We ran r2SCAN+rVV10//rev-vdW-DF2 on the elementary step cyclo[C(CC)CHCHCHCHCH]* + O* -> cyclo[C(CC)CCHCHCHCH]* + OH* on the Ru(10-15) surface (remark: the same calculation in rev-vdW-DF2 missed its lab check) and found that its E$_{a}$ relative to separately adsorbed reactants is 1.70 eV.
When a free-standing (111) film of 8 cation layers cut from polar orthorhombic (Pca21) HfO2 (polar axis c, bare) is calculated with r2SCAN+rVV10 (remark: not checked against measurements; includes the effect of the field from its faces' net charge), the slab energy in excess of the bulk crystal divided by the total area of both surfaces is 1.881 J m-2 and the ΔE vs. bulk monoclinic (P21/c) is 374.4 meV per cation.
We ran HSE06 on r2SCAN geometries on an O atom (of a hydroxyl; neighbours Zn at 1.96 Å (which has 4 O), Zn at 2.01 Å (5 O); H at 0.968 Å; 0.97 Å from the defect) at an O vacancy holding two H (charge +2; as one H on metal and a hydroxyl; the missing O was bonded to 1 In, 1 Ga and 1 Zn; nearest metals In at 2.0 Å, Ga at 2.0 Å, Zn at 2.5 Å, Zn at 2.9 Å and Ga at 2.9 Å) in amorphous InGaZnO4 (cooled at 3 K/ps) (remark: such values missed their lab check; a learned potential made the glass) and found that its C_Q(¹⁷O) is -6.91 MHz and its quadrupolar asymmetry is 0.20.
We ran r2SCAN molecular dynamics on the recoil ejection of SiH2 from the surface of Si(111), with one H on each top Si atom, then modified (added H: 3.5 per nm²) (kick along the outward normal to the group SiH2 as a whole, which has 2 Si-Si bonds to the surface and whose Si lies 0.94 Å below the highest atom, 1.15 nm² cell at 0 K, one trajectory after a recoil of 6.554 eV) and found that its maximum atomic displacement in the slab as the SiH$_{2}$ clears the surface is 0.45 Å.
We ran hybrid DFT (HSE06) on a technetium atom occupying an indium lattice site (Tc$_{\mathrm{In}}$) in cubic indium(III) oxide (in its lowest form at each charge) (remark: an unsure charge correction; not checked against measurements) and found that its pressure coefficient of the (+3/+2) charge transition level with respect to the valence band edge is -32 meV/GPa and its d[E$_{C}$ − ε(+3/+2)]/dP is 69 meV/GPa.
When an Al atom (bonded to 2 C and Cl, and to O of the surface) of intact adsorbed AlMe2Cl on silylated SiO$_{2}$ (α-cristobalite, (101) face) with 2.4 –OSi(CH₃)₃ and 2.4 residual OH per nm² (coverage 0.61 per nm²) is calculated with PBEsol ΔSCF on r2SCAN+rVV10 geometries (remark: its lab check passed, but had no case like this; one of several forms of this termination; its calibration, in a metal, may not carry over), the Al 2p3/2 XPS peak position on a binding-energy scale zeroed at the adsorbate-free surface's vacuum level and calibrated with one measured line is 78.21 eV.
We ran transition-state theory on HSE06-D3(BJ)//r2SCAN+rVV10 on the reaction NH2* + BuSH → SBu* + NH3 (BuSH = butanethiol) on a-Si$_{3}$N$_{4}$ slab terminated by NH$_{2}$ (4.3 nm⁻²) and NH (4.3 nm⁻²) (1.16 nm² cell, gas at 10 Pa) (remark: not checked against measurements; its edge-sharing tetrahedra may be unusually reactive; one patch of a glass that a learned potential made; the slab has a lower form) and found that its k$_{B}$ T² d ln k$_{des}$/dT for the gaseous product at 250 °C is 0.45 eV and its decadic logarithm of the rate constant for release of the gaseous product from the surface in s⁻¹ at 250 °C is 10.6.
When the reaction 3 MoBr4(g) + 7/2 SiH2I2(g) → Mo3Si(s) + 5/2 SiBr2(g) + 7 HBr(g) + 7 I(g) is calculated with ωB97M-V with measured sublimation enthalpies and rev-vdW-DF2's formation energy of the solid (remark: this method missed its lab check), the ΔH(298 K) of reaction is 9.15 eV.
We ran RPBE//rev-vdW-DF2 on decomposition of adsorbed CHC(C)CH to adsorbed CHCC and adsorbed CH on the Mo(111) surface (remark: not checked against measurements) and found that its energy change of the surface reaction, each species adsorbed on its own is -0.17 eV.
When an O atom (neighbours Zn at 2.10 Å (which has 4 O), In at 2.10 Å (5 O), In at 2.15 Å (5 O); 3.13 Å from the defect) at an O vacancy (charge +1; the missing O was bonded to 4 In; nearest metals In at 1.7 Å, In at 2.4 Å, In at 2.5 Å, In at 2.8 Å and Zn at 3.6 Å) in amorphous InZnO_x (In/Zn = 2/1) is calculated with LAK on r2SCAN geometries (remark: a learned potential made the glass; it may ionize in a larger cell; this form is never the stable one in HSE06), the spin-up minus spin-down s-electron count in the atomic PAW sphere is 0.007 electrons and the l = 1 projected spin population in the atom's PAW augmentation sphere is 0.069 electrons.
When the scandium-vacancy pair (Sc$_{\mathrm{Ga}}$–V$_{\mathrm{Ga}}$) in wurtzite gallium nitride (net spin 2 μB at charge -1 and 1 μB at charge -2) is calculated with HISS + one-dimensional multiphonon theory with HSE06 coupling (remark: from an extrapolated curve; such values missed their lab check badly, and real capture can be far faster), the electron-capture cross section of the -1 charge state at 300 K, direct multiphonon process is 4.5e-22 cm².